Ni-Pt-In-Ga compound Ni3Pt2In2Ga8 in R-3m by DFT (r2SCAN) → atomic volume 16.8 Å³ per atom